CdGeSe3 (R3m), 2D sheet, 3L
functional: rVV10
mean distance to the nearest neighbour: 2.724 Å
height between the outermost atoms: 24.04 Å
mean spacing of the layers: 8.770 Å

Bi4Ni3 (C2/m), (001) face, t_film = 16.6 Å
functional: PBE
mean distance to the nearest neighbour: 2.678 Å
distance between the film's outermost nuclei: 14.62 Å
shortest distance between two atoms: 2.541 Å

FeB-type TiSi (Pnma), (010) face, t_film = 9.1 Å
functional: PBEsol
mean distance to the nearest neighbour: 2.441 Å
distance between the film's outermost nuclei: 7.437 Å
shortest distance between two atoms: 2.367 Å

WZ InAs, (10-10) face, t_film = 3.7 Å
functional: PBEsol
mean distance to the nearest neighbour: 2.597 Å
distance between the film's outermost nuclei: 2.031 Å
shortest distance between two atoms: 2.597 Å

MoTaS4 (Pmmn), 2D sheet, 2L
functional: PBE+D3(BJ)
mean distance to the nearest neighbour: 2.422 Å
height between the outermost atoms: 9.127 Å
mean spacing of the layers: 5.987 Å

beta-InSe (P63/mmc), sheet, 1 layer
functional: PBE+D3(BJ)
mean distance to the nearest neighbour: 2.662 Å
height between the outermost atoms: 5.391 Å
lattice constant a: 4.027 Å

Mn3Si (Fm-3m), (110) surface, 5.9 Å film
functional: PBEsol
remark: doubtful
mean distance to the nearest neighbour: 2.380 Å
distance between the film's outermost nuclei: 4.110 Å
shortest distance between two atoms: 2.367 Å

HfPd2 (I4/mmm), (110) surface, 9.7 Å film
functional: PBE
mean distance to the nearest neighbour: 2.728 Å
distance between the film's outermost nuclei: 7.142 Å
shortest distance between two atoms: 2.706 Å

FeMnTe2 (P-4m2), 2D sheet, thickness 1 layer
functional: rev-vdW-DF2
mean distance to the nearest neighbour: 2.567 Å
height between the outermost atoms: 3.663 Å
lattice constant a: 3.619 Å

ZnO, (10-10)-oriented film, t ≈ 11 Å, outermost Zn atoms replaced with Cd
functional: PBE
mean distance to the nearest neighbour: 2.003 Å
height between the outermost atoms: 9.848 Å
distance from a replaced site to the nearest atom of the rest of the film: 2.115 Å

β-NaFeO2-type InLiSe2, (010) face, t_film = 12.6 Å
functional: r2SCAN
mean distance to the nearest neighbour: 2.533 Å
distance between the film's outermost nuclei: 11.10 Å
shortest distance between two atoms: 2.443 Å

HfCaO2F2 (R3m), (11-20) face, t_film = 3.7 Å
functional: PBE
mean distance to the nearest neighbour: 2.062 Å
distance between the film's outermost nuclei: 2.653 Å
shortest distance between two atoms: 1.955 Å